We ran r²SCAN+rVV10 on Si(NMe2)4 adsorbed on bare Cu(111) (coverage 1.14 per nm², intact) and found that its shortest bond from adsorbate H to surface Cu is 2.01 Å, its largest-magnitude change in C-H bond length on adsorption (signed) is 0.025 Å, its largest-magnitude change in C-N bond length on adsorption (signed) is -0.016 Å and its largest-magnitude change in Si-N bond length on adsorption (signed) is 0.010 Å.